DFT results

hexagonal NiScLaP₂ (space group P6₃mc), (10-10) surface, 6.9 Å thick film
functional: PBEsol+DMFT
highest long-lived on-site d-electron moment in the paramagnetic (PM) phase: 0.109 Bohr magnetons
largest instantaneous d-shell magnetic moment: 1.034 Bohr magnetons
ratio of the quasiparticle effective mass to the band mass: 1.129

monoclinic Ca₃Li₄Si₂N₆ (space group C2/m), neutral lithium-on-calcium antisite (8-fold site), 30-site supercell, all Δμ = 0 relative to the elemental phases
functional: r²SCAN
ΔEf: 2.54 eV

tetragonal RhCs₂F₄Cl₂ (space group I4/mmm), neutral chlorine vacancy defect, 36-site supercell, all Δμ = 0 relative to the elemental phases
functional: r2SCAN+D3(BJ)
ΔEf: 1.79 eV

orthorhombic PdIrGe₂ (space group Pmn2₁), (1 0 0) surface, 7.3 Å thick film
functional: HSE
electronic DOS in a window of about ±0.2 eV centered on the Fermi energy: 0.358 states/eV per atom

monoclinic Ta₃Zr₂Ge₄ (space group P2₁/c), (0 1 0) surface, 6.9 Å thick film
functional: HSE
remark: doubtful: it includes the strain energy of another functional's geometry
γ_surf: 2.34 J m⁻²

tetragonal Al₈Fe₄Eu (space group I4/mmm), neutral aluminum vacancy defect (10-fold site), 26 atoms/cell
functional: HISS
electronic DOS in a window of about ±0.4 eV centered on the Fermi energy: 0.250 states/eV per atom
spin polarisation in the vicinity of the Fermi level: -12.27 %
net spin magnetic moment per cell: 34.81 Bohr magnetons
maximum local spin moment: 6.894 Bohr magnetons

rhombohedral Ag₂NaSbBr₆ (space group R3), neutral silver vacancy defect (site 1 of 2), 30-site supercell, all Δμ = 0 relative to the elemental phases
functional: GGA-PBEsol
ΔEf: 0.68 eV

Mn2CoO6 (space group C2/m)
functional: HSE12s
remark: not the ground state
total magnetic moment per atom: 0.78 μB/atom

triclinic SnPbSe₂ (space group P-1), neutral selenium vacancy defect (next to 4 Pb and 2 Sn), 32-site supercell, all Δμ = 0 relative to the elemental phases
functional: LDA
remark: doubtful
ΔEf: 2.08 eV

Pd2CuAl4 (space group P4/mmm), In substituting for Al, 1 in 16
functional: HSE
energy of substitution: 0.72 eV

monoclinic Zr₂SSeTe₂ (space group Pm), 2D sheet, 2-layer
functional: LDA
workfunction: 5.10 eV

rhombohedral Sc₃CF₃ (space group R-3)
functional: rVV10
softest optical mode frequency at q = 0 (negative if unstable): 128.0 cm^-1